Computed values

## amorphous InGaZnO₄ with a low mass density of 4.75 g cm⁻³, Ga atom (bonded to 4 O; 3.93 Å from the defect) at an O vacancy holding two H (charge 0; as two H on metals; the missing O was bonded to 2 In and 1 Zn; nearest metals In at 2.1 Å, In at 2.5 Å, Zn at 2.5 Å, Zn at 2.6 Å and Zn at 3.7 Å)
DFT (r2SCAN) results
remark: not checked against measurements; a learned potential made the glass; with the core hole its sign may differ
initial-state Ga 1s binding energy relative to the average for gallium in the defect-free film: 0.00 eV
initial-state ΔBE(Ga 1s) vs. the same atom without the defect: -0.28 eV